Calculated properties

Calculations on a neutral Mg vacancy (site 1 of 3) in SrMg5Y4 in P4/mmm (40-atom cell) with hybrid DFT (HSE06) yield a density of electronic states g(E) within roughly 0.4 eV on either side of the Fermi level of 0.813 states/eV per atom.
Calculations on Hf$_7$ZrSi$_2$C$_4$ in Cm with DFT (LDA) yield a density of electronic states g(E) within roughly 0.4 eV on either side of the Fermi level of 0.433 states/eV per atom.